The (001) surface of Rh2WO6 (space group P42/mnm) (4.5 Å film) was studied in rMS-RPBEl (remark: doubtful: it includes the strain energy of another functional's geometry), where its specific surface energy equals 1.7 J/m². A neutral Ir vacancy in MgTiIrRh (space group F-43m) (32-atom cell) was studied in DFT-r2SCAN, where its average outward displacement of the defect's nearest neighbors equals -0.052 angstrom and its maximum displacement of a host atom from its unrelaxed position equals 0.107 angstrom. a (100)-oriented orthorhombic InTaO4 surface (space group #65) (13.5 Å film) was studied in r²SCAN+D3(BJ)-ATM, where its specific surface energy equals 2.3 J/m². A 2D slab of trigonal InGeTe3 (space group #162) (1 layer) was studied in HSE12, where its CBM effective mass equals 0.41 mₑ. tetragonal Sr2Rh4Ga3Sn (space group #115) was studied in SCAN, where its density of states within about 0.4 eV of the Fermi energy equals 0.440 states/eV per atom. Within MACE-MPA-0 (machine-learned potential), rhombohedral CsCO3 (space group #167) (remark: doubtful: it relaxed to a cell whose proportions differ from the given one's by over 8%) is found to have a bulk modulus of 20 GPa. a (10-10)-oriented hexagonal MoNiAs surface (space group #189) (5.2 Å film) was studied in DFT-PBEsol, where its density of states within about 0.2 eV of the Fermi energy equals 1.036 states/eV per atom. tetragonal ZrTaAg (space group #129) was studied in PET-OMat-S (machine-learned potential), where its c44 equals 59.98 GPa, its polycrystalline Poisson's ratio ν (Hill average) equals 0.320, its longitudinal acoustic velocity (polycrystalline average) equals 4.148 km/s, its transverse elastic wave velocity in the polycrystal equals 2.133 km/s and its Debye temperature from elastic wave velocities equals 264.3 K. monoclinic CoNi3B4 (space group #6) was studied in RPA@r²SCAN, where its E_form equals -0.2 eV/atom. Within DFT (LDA), Al substituting for Ge in Ga2Ge2O7 (space group C2/m) (1 in 6) is found to have a net spin magnetization integrated over the cell of 1 μB and a largest atomic spin magnetic moment of 0.314 μB. Within BEEF-vdW, a Si_{S} center in 2H-NbS2 (space group #194) (1 in 16) is found to have a density of states within about 0.4 eV of the Fermi energy of 0.501 states/eV per atom. SrMg5In2 (space group Immm) was studied in PET-OMat-S (machine-learned potential) (remark: doubtful: it relaxed to a cell whose proportions differ from the given one's by over 8%), where its average volume per atom equals 27 Å^3/atom.